First-principles data

crystal & case & theory & remark & result \\
\hline
a free-standing (111) film of 6 cation layers cut from monoclinic (P21/c) ZrO2 & bare, doped with 1 Sr for Zr and 1 O vacancy per 49 Å² cell, dopants in the middle layers & r2SCAN+rVV10 & not checked against measurements & solution energy relative to rock-salt SrO and monoclinic ZrO2 1.377 eV per Sr; absolute change in vacuum-level offset upon doping 0.31 eV \\
freestanding Hf0.5Zr0.5O2 membrane with (111) faces and 6 cation layers, derived from the polar oIII polymorph (Pca2_1) & polar axis c, Hf and Zr in alternate planes, with 1 × (OH⁻ added on the positive face and H⁺ added on the negative face), doped with 1 Sr for Hf and 1 O vacancy per 45 Å² cell, dopants in the outermost cation layer at the polarization's negative face & one-shot HSE06 on r2SCAN+rVV10 orbitals and geometries & not checked against measurements; includes a lasting rearrangement of the host & solution energy relative to rock-salt SrO and monoclinic HfO2 -1.408 eV per Sr \\